Relaxed structures from a DFT study of the aqueous cleavage of the B-N bond of B(NH2)2-NHB(NH2)2 (a cluster model of boron nitride) by H3PO4; 3 further explicit waters

They can include metastable forms and fragments. Learned potentials proposed many of the starting structures.

The reactants' complex (2 B, 18 H, 5 N, 7 O and 1 P atoms, singlet), relaxed in B3LYP-D4 in a continuum of water:
33
pbc="F F F"
N 1.61 3.746 0.507
B 0.902 2.617 0.991
N 1.596 1.699 1.889
N -0.449 2.385 0.514
B -1.432 1.366 0.62
N -2.624 1.355 -0.116
N -1.222 0.182 1.569
O 0.601 -1.555 0.605
P 1.664 -1.137 -0.399
O 0.998 -0.154 -1.473
O 2.725 -0.187 0.302
O 2.4 -2.258 -1.073
O -1.417 -2.947 -0.521
O -1.252 -1.106 -2.527
O 0.746 -4.378 -1.786
H 1.231 4.387 -0.182
H 2.551 3.977 0.806
H 1.063 1.173 2.577
H 2.416 2.092 2.349
H 2.301 0.522 0.901
H -3.331 0.633 -0.028
H -2.851 2.068 -0.803
H -0.446 -0.465 1.222
H -0.988 0.474 2.525
H -2.064 -0.399 1.644
H 0.161 -0.51 -1.897
H -0.744 3.114 -0.136
H -0.724 -2.467 0.006
H -2.159 -3.108 0.08
H -1.079 -1.581 -3.355
H -1.457 -1.811 -1.864
H -0.097 -4.081 -1.393
H 1.37 -3.65 -1.553

The products' complex (2 B, 18 H, 5 N, 7 O and 1 P atoms, singlet), relaxed in B3LYP-D4 in a continuum of water:
33
pbc="F F F"
N -0.076 -2.892 -0.712
B 0.395 -1.851 -1.581
N -0.539 -1.104 -2.371
N 1.801 -1.46 -1.559
B -1.153 0.33 1.19
N -1.678 0.732 -0.255
N -1.569 -1.2 1.417
O 0.3 0.295 1.187
P 1.358 1.404 0.75
O 0.752 2.265 -0.334
O 1.885 2.122 1.963
O 2.543 0.508 0.171
O 0.162 1.894 4.037
O 0.927 1.686 -2.979
O -1.761 1.186 2.146
H 0.585 -3.526 -0.271
H -0.965 -3.347 -0.906
H -1.438 -1.507 -2.62
H -0.207 -0.427 -3.053
H 2.146 -1.018 -2.41
H -1.264 1.645 -0.485
H -2.699 0.812 -0.302
H -1.083 -1.832 0.748
H -2.579 -1.358 1.335
H -1.297 -1.492 2.362
H 0.844 2.028 3.325
H -1.357 0.079 -1
H 2.456 -2.181 -1.259
H 0.011 2.775 4.411
H 1.533 2.348 -3.34
H 0.885 1.885 -2.009
H -1.147 1.409 2.882
H 2.228 -0.21 -0.476

An intermediate (2 B, 18 H, 5 N, 7 O and 1 P atoms, singlet), relaxed in B3LYP-D4 in a continuum of water:
33
pbc="F F F"
N -1.531 1.016 -1.557
B -0.18 1.738 -1.695
N -0.123 2.754 -2.67
N 0.894 1.351 -0.869
B 0.956 0.28 0.176
N 1.553 -1.082 -0.447
N 1.983 0.673 1.347
O 0.317 -1.246 2.837
P -0.84 -1.032 1.854
O -1.179 -2.3 1.068
O -2.06 -0.368 2.481
O -0.326 0.05 0.764
O -1.111 -1.819 -1.522
O 2.227 -2.802 1.845
O -3.08 1.475 0.821
H -2.009 1.226 -0.649
H -2.182 1.278 -2.303
H -0.907 3.008 -3.262
H 0.715 3.299 -2.844
H 1.776 1.818 -1.074
H 2.389 -0.905 -1.012
H 1.801 -1.8 0.26
H 2.975 0.635 1.09
H 1.789 1.622 1.683
H 1.816 0.029 2.138
H -1.421 -0.022 -1.585
H -1.611 -2.471 -2.033
H -1.218 -2.07 -0.554
H 0.839 -1.488 -1.071
H 1.9 -3.711 1.789
H 1.492 -2.285 2.289
H -2.713 0.811 1.474
H -2.931 2.34 1.231

An intermediate (2 B, 18 H, 5 N, 7 O and 1 P atoms, singlet), relaxed in B3LYP-D4 in a continuum of water:
33
pbc="F F F"
N 2.748 0.136 -1.151
B 1.719 -0.775 -0.848
N 1.617 -2.085 -1.354
N 0.612 -0.289 0.076
B -0.671 0.41 -0.569
N -0.119 1.627 -1.467
N -1.462 -0.581 -1.375
O -1.723 0.435 2.907
P -1.199 1.585 1.919
O -2.047 2.793 2.158
O 0.301 1.732 2.074
O -1.509 0.997 0.469
O -2.313 -2.652 0.176
O 1.757 3.029 0.231
O -0.729 -1.937 2.207
H 2.79 1.072 -0.759
H 3.518 -0.09 -1.772
H 0.86 -2.715 -1.111
H 2.303 -2.487 -1.984
H 0.976 0.387 0.767
H -0.912 2.2 -1.774
H 0.363 1.311 -2.315
H -2.32 -0.165 -1.742
H -1.993 -1.907 -0.437
H -1.345 -2.323 1.524
H 0.536 2.251 -0.952
H 1.235 2.648 0.987
H -1.34 -0.468 2.712
H -2.062 -3.476 -0.268
H -0.952 -0.958 -2.177
H 1.683 3.99 0.324
H 0.259 -1.064 0.657
H -0.58 -2.631 2.867

An intermediate (2 B, 18 H, 5 N, 7 O and 1 P atoms, singlet), relaxed in B3LYP-D4 in a continuum of water:
33
pbc="F F F"
N 2.744 0.122 -1.127
B 1.712 -0.764 -0.768
N 1.592 -2.095 -1.207
N 0.606 -0.227 0.131
B -0.659 0.466 -0.513
N -0.16 1.637 -1.46
N -1.422 -0.577 -1.414
O -1.699 0.402 2.916
P -1.287 1.541 1.982
O -2.154 2.774 2.098
O 0.222 1.818 2.053
O -1.556 0.963 0.464
O -1.88 -2.938 0.061
O 1.31 3.373 0.232
O -0.64 -1.881 2.206
H 2.811 1.07 -0.771
H 3.514 -0.146 -1.732
H 0.841 -2.711 -0.915
H 2.273 -2.536 -1.818
H 0.955 0.485 0.799
H -0.965 2.154 -1.83
H 0.395 1.329 -2.267
H -2.304 -0.174 -1.752
H -1.667 -1.444 -0.876
H -1.484 -2.642 0.92
H 0.424 2.324 -0.926
H 0.934 2.83 0.99
H -1.051 -1.027 2.558
H -2.807 -3.137 0.261
H -0.895 -0.878 -2.241
H 2.26 3.187 0.23
H 0.253 -0.978 0.756
H -0.215 -2.321 2.955

An intermediate (2 B, 18 H, 5 N, 7 O and 1 P atoms, singlet), relaxed in B3LYP-D4 in a continuum of water:
33
pbc="F F F"
N 0.006 -2.341 0.397
B 0.903 -1.676 1.455
N 1.539 -2.563 2.352
N 1.049 -0.278 1.458
B 0.441 0.823 0.608
N -1.045 1.151 1.194
N 1.194 2.153 0.659
O -0.098 2.091 -2.595
P -0.591 0.672 -2.04
O -0.252 -0.337 -3.107
O -2.043 0.769 -1.629
O 0.302 0.342 -0.781
O 1.209 -2.369 -2.176
O -2.598 -1.165 0.118
O -0.224 3.945 -0.721
H -0.175 -3.325 0.619
H -0.924 -1.883 0.289
H 1.419 -3.57 2.327
H 2.167 -2.244 3.083
H 1.659 0.072 2.195
H -1.64 0.314 1.21
H -1.542 1.858 0.644
H 1.385 2.452 1.618
H 2.107 2.061 0.208
H 0.362 3.333 -0.134
H 0.459 -2.33 -0.549
H 0.674 -1.632 -2.585
H 0.974 -3.164 -2.677
H -0.98 1.498 2.156
H -2.514 -0.494 -0.616
H -3.344 -1.736 -0.114
H 0.321 4.721 -0.921
H -0.202 2.852 -1.944

A reactant or product on its own (1 B, 6 H, 2 N, 4 O and 1 P atoms, singlet), relaxed in B3LYP-D4 in a continuum of water:
14
pbc="F F F"
N -0.382 -1.297 0.872
B 0.184 0.132 0.879
N 0.371 0.779 2.089
O 0.49 0.703 -0.326
P 0.33 0.193 -1.872
O 1.529 0.673 -2.608
O -0.035 -1.259 -1.846
O -0.99 0.981 -2.345
H 0.151 -1.932 1.481
H -1.358 -1.321 1.2
H 0.161 0.358 2.989
H 0.739 1.725 2.142
H -0.357 -1.657 -0.109
H -0.836 1.92 -2.547

A reactant or product on its own (1 B, 6 H, 2 N, 4 O and 1 P atoms, singlet), relaxed in B3LYP-D4 in a continuum of water:
14
pbc="F F F"
N 0.225 1.71 1.691
B -0.287 0.605 0.979
N -1.173 -0.356 1.51
O 0.154 0.502 -0.378
P 0.079 -0.655 -1.421
O -1.213 -1.347 -1.56
O 1.196 -1.715 -1.037
O 0.587 0.129 -2.699
H 0.883 2.363 1.281
H -0.03 1.917 2.65
H -1.592 -1.096 0.958
H -1.511 -0.309 2.465
H 2.094 -1.358 -0.916
H 0.588 -0.389 -3.523
